Simulation summary

- zinc-blende boron arsenide, +2.4% axial strain in the [001] direction: HSE06@PBE calculated band gap 1.61 eV [measured: unstrained BAs (zincblende, F-43m): band gap 1.82 eV]
- CaCu2Si2 [I4/mmm]: PBEsol ρ0 × λ (∥ c) 9.551 10⁻¹⁶ Ω m²